TaTiB3 (space group #63) was studied in r2SCAN, where its N(E) within ~0.2 eV of EF equals 0.154 states/eV per atom. SnNi2Pu2 (space group #127) was studied in PBEsol+SOC (remark: not the ground state), where its N(E) within ~0.2 eV of EF equals 2.679 states/eV per atom, its maximum spin magnetic moment on a single atom equals 4.504 μ_B and its maximum on-site orbital magnetic moment (absolute value) equals 2.530 μ_B. Within HSE06, the IrYGe(110) surface (space group #62) (film thickness 5.4 Å) is found to have a N(E) within ~0.2 eV of EF of 0.330 states/eV per atom. Within HSE06, the Mo4WNb2(100) surface (space group #42) (film thickness 7.9 Å) is found to have a N(E) within ~0.2 eV of EF of 0.634 states/eV per atom. the molybdenum(001) surface (space group #223) (film thickness 8.1 Å) was studied in r2SCAN+SOC (remark: doubtful), where its N(E) within ~0.2 eV of EF equals 0.835 states/eV per atom. Within PBEsol, a (100)-oriented slab of ZnAu5Sr (≈11 Å thick, Au → Ag substitution at the outermost Au sites) is found to have a N(E) within ~0.2 eV of EF of 0.376 states/eV per atom. PtGaGe (space group F-43m) was studied in LDA, where its N(E) within ~0.2 eV of EF equals 0.330 states/eV per atom and its avg. Fermi velocity vF equals 9.161 10⁵ m/s. Within r2SCAN, the IrZr2(101) surface (space group #140) (film thickness 6.4 Å) is found to have a N(E) within ~0.2 eV of EF of 1.042 states/eV per atom. Within PBEsol, a (001)-oriented slab of InZn2La (ca. 8 Å thick, in the ordered crystal's own setting) is found to have a N(E) within ~0.2 eV of EF of 0.679 states/eV per atom. ZnMg2Si (space group #38) was studied in PBEsol, where its N(E) within ~0.2 eV of EF equals 0.284 states/eV per atom, its avg. Fermi velocity vF equals 8.779 10⁵ m/s, its G_VRH equals 32.92 GPa, its Young's modulus E in the Hill approximation equals 83.29 GPa, its Hill-averaged Poisson ratio equals 0.265 and its polycrystalline P-wave velocity equals 5.685 km/s. Within HSE06, the Pd3Pt2Fe4(100) surface (space group #12) (film thickness 4.0 Å) is found to have a N(E) within ~0.2 eV of EF of 0.336 states/eV per atom, a DOS spin polarization near EF of -22.90 % and a maximum spin magnetic moment on a single atom of 3.568 μ_B. Within AM05, the AgNiCo2(110) surface (space group #99) (film thickness 7.3 Å) is found to have a N(E) within ~0.2 eV of EF of 1.013 states/eV per atom, a DOS spin polarization near EF of -67.60 % and a maximum spin magnetic moment on a single atom of 1.816 μ_B.